DFT results

When thiophene adsorbed on bare C54-TiSi2(001) (coverage 0.64 per nm², intact) is calculated with r2SCAN+rVV10 (remark: the thin slab distorts; the surface is metastable, as it has a lower form), the net charge of the adsorbed species by Bader partitioning is -1.50 e and the adsorbate-induced work-function shift, Δφ is -0.18 eV.